Simulation summary

Sc₂SiTe in R3̄m, neutral vacant Te site (Va_Te), Te-rich
functional: r2SCAN+rVV10
energy of formation: 3.73 eV

Cu₂S₃SiTeZn in Cm, neutral vacant Te site (Va_Te), Te-rich
functional: DFT-HSE06
energy of formation: 2.21 eV

MgO₄Ru in P2/c, neutral vacant O site (Va_O), O-rich
functional: DFT-r2SCAN
energy of formation: 1.79 eV

Hf₃MgN₄ in I4/mmm, neutral vacant N site (Va_N), N-rich
functional: DFT-r2SCAN
energy of formation: 4.11 eV

Pb5Zr2Ti3O15 in Pmm2, neutral O vacancy, O-rich
functional: DFT-r2SCAN
energy of formation: 4.87 eV

Cu₂HgSeSnTe₃ in Cm, neutral vacant Cu site (Va_Cu), Cu-rich
functional: r2SCAN+rVV10
energy of formation: 0.30 eV

AgNd₂Se in R3̄m, neutral vacant Ag site (Va_Ag), Ag-rich
functional: r2SCAN+rVV10
energy of formation: 0.76 eV

Rb3CuO2 in P21/c, neutral O vacancy, O-rich
functional: DFT-r2SCAN
energy of formation: 4.67 eV

AgAsIn₂Te₂ in I4̄m2, neutral vacant Ag site (Va_Ag), Ag-rich
functional: r2SCAN+rVV10
energy of formation: 0.28 eV

IrLaNSi in P4/nmm, neutral vacant N site (Va_N), N-rich
functional: DFT-r2SCAN
energy of formation: 2.72 eV

Gd2MoO6 in C2/c, neutral O vacancy, O-rich
functional: r2SCAN+U
energy of formation: 3.70 eV

BeO₃Zn₂ in Cmc2₁, neutral vacant Zn site (Va_Zn), Zn-rich
functional: r2SCAN+rVV10
energy of formation: 6.25 eV

Magnéli phase O₇V₄, neutral vacant vanadium site (Va_V), V-rich
functional: r2SCAN+U
energy of formation: 4.15 eV

Ca2BN in Cmcm, neutral N vacancy, N-rich
functional: DFT-r2SCAN
energy of formation: -0.33 eV

pseudowollastonite-type O₃SiSr, neutral vacant Si site (Va_Si), Si-rich
functional: r2SCAN+rVV10
energy of formation: 11.85 eV

In₃La₂Pt₄ in Cmce, neutral vacant La site (Va_La), La-rich
functional: DFT-r2SCAN
energy of formation: 3.20 eV

CePtSi₂ in Cmcm, neutral vacant Pt site (Va_Pt), Pt-rich
functional: DFT-r2SCAN
energy of formation: 3.67 eV

Ag2HgSnTeSe3 in Cm, neutral Te vacancy, Te-rich
functional: r2SCAN+rVV10
energy of formation: 1.32 eV

MgNiO₂ in P4/mmm, neutral vacant Ni site (Va_Ni), Ni-rich
functional: r2SCAN+U
energy of formation: 3.69 eV

Magnéli phase O₅V₃ in P2/c, neutral vacant vanadium site (Va_V), V-rich
functional: r2SCAN+U
energy of formation: 4.22 eV

O₅Pb₂Te in C2/c, neutral vacant O site (Va_O), O-rich
functional: r2SCAN+rVV10
energy of formation: 2.12 eV

ZnPdPt2O6 in Cmmm, neutral O vacancy, O-rich
functional: DFT-r2SCAN
energy of formation: 2.48 eV

InN₃Ti₄ in P6₃/mmc, neutral vacant In site (Va_In), In-rich
functional: DFT-r2SCAN
energy of formation: 1.89 eV

ScPd3Zn2 in Cmmm, neutral Pd vacancy, Pd-rich
functional: DFT-r2SCAN
energy of formation: 1.89 eV

AlGeMn₆ in P4/mmm, neutral vacant Mn site (Va_Mn), Mn-rich
functional: DFT-r2SCAN
energy of formation: 1.11 eV

Cu₂RhTi in I4/mmm, neutral vacant Ti site (Va_Ti), Ti-rich
functional: DFT-r2SCAN
energy of formation: 2.45 eV

Ca2Ir in Fm-3m, neutral Ir vacancy, Ir-rich
functional: DFT-r2SCAN
energy of formation: 0.35 eV

O₇Si₂Ti₂ in C2/m, neutral vacant O site (Va_O), O-rich
functional: DFT-HSE06
energy of formation: 5.19 eV

Mg3AlMo4N8 in P63/mmc, neutral N vacancy, N-rich
functional: DFT-r2SCAN
energy of formation: 1.99 eV

AgCdCuGeSe₄ in I4̄, neutral vacant Cu site (Va_Cu), Cu-rich
functional: DFT-r2SCAN
energy of formation: 0.34 eV

Cd₂CuGaTe₄ in I4̄, neutral vacant Te site (Va_Te), Te-rich
functional: r2SCANh
energy of formation: 2.77 eV

W3MoSe8 in P-6m2, neutral W vacancy, W-rich
functional: r2SCAN+rVV10
energy of formation: 5.46 eV